With rev-vdW-DF2//r2SCAN+rVV10, we obtain for the reaction HfCp(NMe2)3 → Hf(NMe2)3* + C5H5* (HfCp(NMe2)3 = (cyclopentadienyl)tris(dimethylamido)hafnium) on Mo(110) with a (2×1) array of threefold-coordinated O adatoms at a coverage of 0.5 ML (1.12 nm² cell) (remark: not checked against measurements) an E(adsorbed products) − E(separated reactants), with the surface annealed of -1.93 eV.
Calculations on the reaction Mo(NMe2)4 → Mo(NMe2)3* + NMe2* (Mo(NMe2)4 = tetrakis(dimethylamido)molybdenum) at a full inhibitor layer of aniline (bound by aniline → C6H6N* + ½ H2; 2.7 per nm²) on clean W(110) surface (1.48 nm² cell) with r2SCAN+rVV10 (remark: not checked against measurements; from a constrained structure, not a true saddle; its electronic state is in doubt) yield an energy of the transition state with respect to the separated reactants of 3.26 eV, an ETS − EIS, with the adsorbed state as initial state (IS) of 4.07 eV and an inhibitor-induced shift in transition-state energy (inhibited minus uninhibited surface, each at its best site) of 8.07 eV.
Calculations on diethylzinc adsorbed on a full inhibitor layer of aniline (bound by aniline → C6H6N* + ½ H2; 4.5 per nm²), less one molecule per cell, on TiN (100), bare (1.78 nm² cell) with r2SCAN+rVV10 (remark: its electronic state is in doubt) yield a shortest adsorbate–surface H–Ti distance (H of the adsorbate, Ti of the surface) of 2.31 angstrom, a height of the precursor's Zn relative to the undisturbed layer's topmost non-H atom of -1.3 angstrom and a Q_Bader(adsorbate) of -0.01 e.
Calculations on the reaction O-[C2H6ClSi]* + Hf(NMe2)4 → O-Hf(NMe2)3* + [C2H6ClSi]NMe2 (Hf(NMe2)4 = tetrakis(dimethylamido)hafnium) at a full inhibitor layer of dichlorodimethylsilane (bound by SiMe2Cl2 + H* → SiC2H6Cl* + HCl; 3.3 per nm²) on amorphous HfO2 with 6.7 OH per 100 Å² of surface (1.19 nm² cell, gas at 10 Pa) with transition-state theory on ωB97M-V//r2SCAN+rVV10 (remark: not checked against measurements; a higher saddle may lie on the way; an unconfirmed saddle; one patch of a glass that a learned potential made; other bonds change too; the separated products may be too high; with estimated vibrations) yield a log10 of the site-normalised net rate (s⁻¹) at 150 °C, parallel reactions not considered of -15.0, a log10 of the site-normalised net rate (s⁻¹) at 250 °C, parallel reactions not considered of -13.1 and a log10 of the site-normalised net rate (s⁻¹) at 350 °C, parallel reactions not considered of -11.7.
Calculations on the reaction Si-H* + Ru(EtCp)2 → Si-Ru(EtCp)* + EtCpH (Ru(EtCp)2 = bis(ethylcyclopentadienyl)ruthenium) at a full inhibitor layer of butanethiol (bound by BuSH + NH2* → C4H9S* + NH3; 3.4 per nm²), less one molecule per cell, on Si(100)-(2×1), with one NH2 and one H on each dimer, and every NH2 on the same side of the row (1.18 nm² cell) with optB88-vdW//r2SCAN+rVV10 (remark: not checked against measurements; a spectator ligand has slipped on or left its metal; an unconfirmed saddle) yield an energy of the transition state with respect to the separated reactants of 0.82 eV.
With optB88-vdW//r2SCAN+rVV10, we obtain for the reaction MoOCl3* + H2 → MoHOCl2* + HCl on amorphous WO3 with 4.1 OH per nm² (a model of tungsten's native oxide), carrying the product of O-H* + MoOCl4 → O-MoOCl3* + HCl (1.46 nm² cell) (remark: not checked against measurements; one patch of a glass that a learned potential made; the precursor's own reaction is doubtful; the reference surface relaxed to a lower form) an ETS − EIS, with the adsorbed state as initial state (IS) of 1.47 eV, an energy of the transition state with respect to the separated reactants of 1.33 eV, a ΔE_rxn (separated reactants → adsorbed products) of 0.85 eV, a reaction energy from the separated reactants to the separated products of 1.23 eV and an E_des of the gaseous product of 0.38 eV.
Calculations on the reaction HfI4 → HfI3* + I* at a full inhibitor layer of acetic acid (bound by AcOH → C2H3O2* + ½ H2; 6.7 per nm²), less one molecule per cell, on bare Cu(111) (1.48 nm² cell, gas at 10 Pa) with transition-state theory on optB88-vdW//r2SCAN+rVV10 (remark: not checked against measurements; from a constrained structure, not a true saddle; the inhibitors move aside, over an unknown barrier; the top may be a constrained point on the way into the layer; with estimated vibrations) yield a log10(k/s⁻¹) from the adsorbed state at 250 °C of 5.0, a log10(k_−1/s⁻¹) for the reverse step at 250 °C of -12.1 and a log10 of the reaction probability at 250 °C of -5.8.
With r2SCAN+rVV10, we obtain for the reaction hexyne → C6H9* + H* (by C-H scission, with the H going to the surface's N; hexyne = 3-hexyne) on bare cubic TaN(100), distorted (1.54 nm² cell) (remark: this method missed its lab check on barriers; a structure isn't fully relaxed; the ideal slab's distortion is peculiar to this cell) an ETS − EIS, with the adsorbed state as initial state (IS) of 1.42 eV and an energy of the transition state with respect to the separated reactants of -1.04 eV.
With transition-state theory on optB88-vdW//r2SCAN+rVV10, we obtain for the reaction O-H* + Ru(EtCp)2 → O-Ru(EtCp)* + EtCpH (Ru(EtCp)2 = bis(ethylcyclopentadienyl)ruthenium) at a full inhibitor layer of phenol (bound by phenol + OH* → C6H5O* + H2O; 4.1 per nm²), less one molecule per cell, on amorphous SiO2 with 4.1 OH per nm² (1.45 nm² cell, gas at 10 Pa) (remark: not checked against measurements; from a constrained structure, not a true saddle; one patch of a glass that a learned potential made; the slab has a lower form; with estimated vibrations) a log10(k/s⁻¹) from the adsorbed state at 250 °C of -46.6.
Calculations on the reaction MoCl5 → MoCl4* + Cl* at a full inhibitor layer of phenylphosphonic acid (bound by PhPO3H2 + OH* → PC6H6O3* + H2O; 3.6 per nm²), less one molecule per cell, on amorphous Al2O3 with 7.2 OH per 100 Å² of surface (1.11 nm² cell) with optB88-vdW//r2SCAN+rVV10 (remark: not checked against measurements; an unconfirmed saddle; one patch of a glass that a learned potential made; the reference layer relaxed to a lower form; the slab has a lower form) yield an energy of the transition state with respect to the separated reactants of 0.81 eV, an ETS − EIS, with the adsorbed state as initial state (IS) of 2.01 eV and an inhibitor-induced shift in transition-state energy (inhibited minus uninhibited surface, each at its best site) of 2.40 eV.
With transition-state theory on HSE06-D3(BJ)//r2SCAN+rVV10, we obtain for the reaction Ru(cymene)(chd·H)* + H2 → Ru(chd·H)(H2)* + cymene (with the co-reactant's H-H bond parted) on amorphous Si3N4 with 4.3 NH2 and 4.3 NH per nm², carrying the product of N-H* + Ru(cymene)(chd) → N-Ru(cymene)(chd·H)* (1.16 nm² cell, gas at 10 Pa) (remark: not checked against measurements; a lower path may exist; crowded by its periodic images; its edge-sharing tetrahedra may be unusually reactive; one patch of a glass that a learned potential made; the reference surface relaxed to a lower form; the saddle covers only part of the step; the slab has a lower form; the surface rearranged as it relaxed; with estimated vibrations) a log10 of the site-normalised net rate (s⁻¹) at 150 °C, parallel reactions not considered of -6.8, a log10 of the site-normalised net rate (s⁻¹) at 250 °C, parallel reactions not considered of -5.0, a log10 of the site-normalised net rate (s⁻¹) at 350 °C, parallel reactions not considered of -3.7 and a log10 of the site-normalised net rate (s⁻¹) at 450 °C, parallel reactions not considered of -2.9.
Calculations on the reaction HfCl4 → HfCl3* + Cl* at a full inhibitor layer of 1,3-diisopropylimidazol-2-ylidene (bound by IiPr → C9H15N2* + ½ H2; 1.9 per nm²) on clean Ru(0001) surface (1.57 nm² cell, gas at 10 Pa) with transition-state theory on rev-vdW-DF2//r2SCAN+rVV10 (remark: not checked against measurements; an unconfirmed saddle; the inhibitors move aside, over an unknown barrier; with estimated vibrations) yield a log10 of the site-normalised net rate (s⁻¹) at 150 °C, parallel reactions not considered of -14.2, a log10 of the site-normalised net rate (s⁻¹) at 250 °C, parallel reactions not considered of -11.6 and a log10 of the site-normalised net rate (s⁻¹) at 350 °C, parallel reactions not considered of -10.3.